First-principles data

monoclinic Ca1 Mg2 Sr8 (C2/m) was studied in r2SCAN meta-GGA, where its site moments (Ca) equals 0.05 μB and its site moments (Mg) equals 0.05 μB.

Within r2SCAN meta-GGA, C15 uranium dialuminide is found to have a mean Bader charge (U) of 0.77 e and a mean Bader charge (Al) of -0.38 e.